AgCu2PS4 in Pmn2_1, #31, palladium replacing copper (Pd_Cu), with 6.25% palladium | PBEsol+DMFT | largest lasting magnetic moment of any d shell in the paramagnetic regime 0.033 Bohr magnetons | maximum instantaneous local moment of a d shell 0.451 Bohr magnetons
NiFe2Se4, film with its surfaces parallel to the (001) planes, about 10 Å thick, with tellurium in place of the outermost selenium | PBEsol+DMFT | largest lasting magnetic moment of any d shell in the paramagnetic regime 2.096 Bohr magnetons | maximum instantaneous local moment of a d shell 2.485 Bohr magnetons
titanium aluminide in I4_1/amd, #141 | PBEsol+DMFT | largest lasting magnetic moment of any d shell in the paramagnetic regime 0.122 Bohr magnetons | maximum instantaneous local moment of a d shell 1.659 Bohr magnetons | quasi-particle mass in units of the bare band mass 1.172
Ti2In2AgAl3 in Pmmm | PBEsol+DMFT | largest lasting magnetic moment of any d shell in the paramagnetic regime 0.148 Bohr magnetons | maximum instantaneous local moment of a d shell 1.677 Bohr magnetons | quasi-particle mass in units of the bare band mass 1.167
ScHfCoZn(110) in P4mm, #99, 6.7 Å slab | PBEsol+DMFT | largest lasting magnetic moment of any d shell in the paramagnetic regime 0.294 Bohr magnetons | maximum instantaneous local moment of a d shell 1.500 Bohr magnetons | quasi-particle mass in units of the bare band mass 1.128
TiTa3Co8 in P-4m2, #115, neutral tantalum vacancy (V_Ta) (next to 12 Co and 4 Ta), 24-atom simulation cell | PBEsol+DMFT | largest lasting magnetic moment of any d shell in the paramagnetic regime 0.314 Bohr magnetons | maximum instantaneous local moment of a d shell 1.619 Bohr magnetons
CaNi2SiAs in I4mm, #107, phosphorus replacing arsenic (P_As), 1 out of 5 | PBEsol+DMFT | largest lasting magnetic moment of any d shell in the paramagnetic regime 0.066 Bohr magnetons | maximum instantaneous local moment of a d shell 0.963 Bohr magnetons
Ag2CrO2 in P-3m1, #164 | PBEsol+DMFT | largest lasting magnetic moment of any d shell in the paramagnetic regime 2.890 Bohr magnetons | maximum instantaneous local moment of a d shell 3.050 Bohr magnetons
AlB2-type chromium diboride, tin replacing chromium (Sn_Cr), 1 out of 8 | PBEsol+DMFT | largest lasting magnetic moment of any d shell in the paramagnetic regime 1.532 Bohr magnetons | maximum instantaneous local moment of a d shell 2.395 Bohr magnetons
Co5Pd3 in R3m, Cu substituting for Co (site 3 of 5), 20% Cu | PBEsol+DMFT | largest lasting magnetic moment of any d shell in the paramagnetic regime 1.780 Bohr magnetons | maximum instantaneous local moment of a d shell 1.941 Bohr magnetons
rhombohedral Mn5Al8 | PBEsol+DMFT | largest lasting magnetic moment of any d shell in the paramagnetic regime 2.315 Bohr magnetons | maximum instantaneous local moment of a d shell 2.853 Bohr magnetons
CoCu2Al2 in I4mm, #107 | PBEsol+DMFT | largest lasting magnetic moment of any d shell in the paramagnetic regime 0.311 Bohr magnetons | maximum instantaneous local moment of a d shell 1.384 Bohr magnetons